Simulation summary

crystal; symmetry; functional; energy above the convex hull [meV atom⁻¹]; cohesive energy per atom [eV atom⁻¹]; D_calc [g/cm3]; formation energy with SOC [eV atom⁻¹]
orthorhombic LiBiNpS4; Imma; r2SCAN+rVV10; 21; 4.33; 5.39; -1.213